crystal, functional, segregation energy with respect to a bulk site [eV], ΦBn shift [eV]
"Ga_Si at the a-Ti0.50Si0.50/Si contact (plane 5, site 3, 4 Si neighbours, sample 8)", HSE06 with spin–orbit coupling, -0.398, 1.24
"B for Si in plane 3 (site 1, with 2 Ge and 2 Si as neighbours) at a contact of amorphous Ti0.62(Si,Ge)0.38 on Si0.5Ge0.5, sample 1", HSE06 with spin–orbit coupling, -0.334, 0.471